DFT results

At the MACE-MPA-0 (machine-learned potential) level, YSrBaAsO6 (F-43m) shows a bulk modulus of 134 GPa.

According to PBEsol, VTl3SeS3 (R3m) has a bulk modulus of 28 GPa.

According to PET-MAD-S 1.6 (machine-learned potential), CdZnTi8 (Cmmm) has a bulk modulus of 98 GPa.

At the PBEsol level, Pd2PtAl (P4/mmm) shows a bulk modulus of 209 GPa.

At the PBEsol level, Al7P3As3Sb (R3m) shows a bulk modulus of 74 GPa.

According to PBEsol, Ca2In2I3Cl3 (Cm) has a bulk modulus of 17 GPa.

At the PBEsol level, GaW2C (R3m) shows a bulk modulus of 214 GPa.

At the PBE0-1/3 level, BaB2ZrS3O3 (P1) shows a bulk modulus of 54 GPa.

At the PBEsol level, Ni2Zr2Ca (I4/mmm) shows a bulk modulus of 93 GPa.

According to PBEsol, cubic BaSnO3 (Pm-3m) has a bulk modulus of 151 GPa. As measured, it has a bulk modulus of 145.87 GPa (ceramic, 298 K, 95% dense, derived from measured E and G).

At the PBEsol level, anti-CdI2-type Ti2O shows a bulk modulus of 197 GPa.

According to SG4, CaSrNBr (P-3m1) has a bulk modulus of 54 GPa.